Formula & Space group & System & Method & Result & measured \\
\hline
FeNi & Pm$\bar{3}$m & - & r2SCAN & mass density 8.29 g cm⁻³; atomization energy per atom 4.62 eV atom⁻¹; density of states at the Fermi level 1.239 per eV per atom & FeNi (tetrataenite, P4/mmm): density = 8.275 g/cm³ (calculated from cell) \\
Ca$_5$Ni$_2$B$_3$N$_5$ & P4mm & - & PBE & mass density 3.50 g cm⁻³; energy relative to competing phases 26 meV atom⁻¹; atomization energy per atom 5.22 eV atom⁻¹; density of states at the Fermi level 0.14 per eV per atom & - \\
BaTiO$_3$ & P4$_1$ & NSP calculation & r2SCAN & mass density 5.95 g cm⁻³; atomization energy per atom 6.46 eV atom⁻¹ & BaTiO3 (tetragonal, P4mm): density = 5.9988 g/cm³ (single crystal, 298 K) \\
SrPt2Au3 & P6/mmm & - & r2SCAN & V/N 20 Å³/atom & - \\
Cs$_4$Sn$_3$I$_{12}$ & R$\bar{3}$m & - & r2SCAN+rVV10 & magnetization M 0.0 Bohr magnetons per atom & - \\
SrY$_2$Al$_2$O$_7$ & I4/mmm & - & HSE06 & calculated min. direct gap 5.91 eV & - \\
TlTaF$_6$ & R$\bar{3}$ & - & r2SCAN & energy relative to competing phases 27 meV atom⁻¹ & - \\
La$_2$RhIrGe$_2$ & P$\bar{4}$m2 & - & r2SCAN & mass density 9.00 g cm⁻³; energy relative to competing phases 60 meV atom⁻¹; atomization energy per atom 5.60 eV atom⁻¹; density of states at the Fermi level 0.50 per eV per atom & - \\
CsRbO & Pmn2$_1$ & - & r2SCAN & enthalpy of formation -1.0 eV atom⁻¹ & - \\
GdScTa2B6 & Pm & - & r2SCAN & G-modulus 162 GPa; Young modulus 380 GPa & - \\
KTaS$_3$ & Pnma & - & r2SCAN+rVV10 & mass density 4.57 g cm⁻³; energy relative to competing phases -28 meV atom⁻¹; atomization energy per atom 5.02 eV atom⁻¹ & - \\
KGaGe & P6$_3$/mmc & - & r2SCAN+rVV10 & magnetization M 0.0 Bohr magnetons per atom & - \\